O-vacancy defect near the HfO$_{2}$(100) (orthorhombic)/Al$_{2}$O$_{3}$ (amorphous) interface, a-Al$_{2}$O$_{3}$ side, 5.1 Å from interface 2, site with 3 Al nearest neighbors | HSE06 (remark: one site in one model; shallow levels aren't counted; a lower structure may be missing) | most stable charge state for E$_{F}$ at the valence band maximum of orthorhombic HfO$_{2}$: 2 e | q$_{stable}$ at E$_{F}$ = E$_{CBM}$ of orthorhombic HfO$_{2}$: 0.00 e
an O vacancy near the interface of orthorhombic HfO2(100) on amorphous SiO2, 0.7 Å into the orthorhombic HfO2 from interface 1, at a site bonded to 2 Hf | TASK (remark: one site in one model; shallow levels aren't counted; a lower state of another sort isn't counted) | most stable charge state for E$_{F}$ at the valence band maximum of orthorhombic HfO$_{2}$: 2 e | q$_{stable}$ at E$_{F}$ = E$_{CBM}$ of orthorhombic HfO$_{2}$: 0.00 e